{"formula": "an O vacancy holding one H in amorphous In-Al-Zn oxide (In:Al:Zn = 3:1:2)", "xc": "HSE06 (relaxed in HSE06)", "remark": "a learned potential made the glass; not checked against measurements", "standard deviation of the per-H reaction energy for H uptake by the vacancy from H2 gas across sites, charge state +2 when empty, +1 when filled, E_F at the conduction band minimum [eV]": 0.51}
{"formula": "single H trapped at an O vacancy in amorphous In–W–O with an In:W cation ratio of 14:1", "xc": "HISS", "remark": "a learned potential made the glass; not checked against measurements; only 6 of 12 sites gave a value", "standard deviation of the per-H reaction energy for H uptake by the vacancy from H2 gas across sites, charge state +2 when empty, +1 when filled, E_F at the conduction band minimum [eV]": 0.24}
{"formula": "single H trapped at an O vacancy in amorphous In–Sn–O with an In:Sn cation ratio of 5:1", "xc": "r²SCAN", "remark": "a learned potential made the glass; not checked against measurements", "standard deviation of the per-H reaction energy for H uptake by the vacancy from H2 gas across sites, charge state 0 when empty, +1 when filled, E_F at the conduction band minimum [eV]": 0.97, "standard deviation of the per-H reaction energy for H uptake by the vacancy from H2 gas across sites, charge state +2 when empty, +1 when filled, E_F at the conduction band minimum [eV]": 0.41}
{"formula": "an O vacancy holding two H in amorphous In-Zn oxide (In:Zn = 1:1)", "xc": "DD-PBE0", "remark": "a learned potential made the glass; not checked against measurements", "standard deviation of the per-H reaction energy for H uptake by the vacancy from H2 gas across sites, charge state 0 when empty, 0 when filled, E_F at the conduction band minimum [eV]": 0.16}
{"formula": "an O vacancy holding one H in amorphous In-Si oxide (In:Si = 5:1)", "xc": "HSE", "remark": "a learned potential made the glass; not checked against measurements", "standard deviation of the per-H reaction energy for H uptake by the vacancy from H2 gas across sites, charge state 0 when empty, +1 when filled, E_F at the conduction band minimum [eV]": 0.54, "standard deviation of the per-H reaction energy for H uptake by the vacancy from H2 gas across sites, charge state +2 when empty, +1 when filled, E_F at the conduction band minimum [eV]": 0.58}